| formula | space group | system | functional | result |
|---|---|---|---|---|
| Al2Te2S | Cc | - | r2SCAN+rVV10 | formation energy -0.70 eV/atom |
| Y2Co17 | P63/mmc | (10-10) surface | r2SCAN meta-GGA | surface energy 2.17 J/m2 |
| Sc12Hf11WN24(01-12) | P-3m1 | - | the study of adsorption in HSE06+D4 (starting from r2SCAN's structures) | adsorption energy of H by HSE06+D4 -0.96 eV; adsorption energy of N by HSE06+D4 -0.88 eV; adsorption energy of H less that of N by HSE06+D4 -0.08 eV |
| ScCu | Cmcm | - | r2SCAN meta-GGA | density 5.14 g/cm³; energy above competing phases 31 meV/atom; cohesive energy 4.20 eV/atom; states at Fermi level 0.81 per eV per atom |
| Cu2CdO4 | I41/a | - | r2SCAN+U+rVV10 | calculated least direct gap 0.60 eV |
| CsTa3W4SnSb2 | C2/m | - | r2SCAN+rVV10 | shear modulus 35 GPa; Young's modulus 91 GPa |
| Ni(NO3)2 | P-1 | - | r2SCAN+U+rVV10 | bulk modulus 35 GPa |
| InAl(PO4)2 | C2/m | - | r2SCAN meta-GGA | bulk modulus 118 GPa |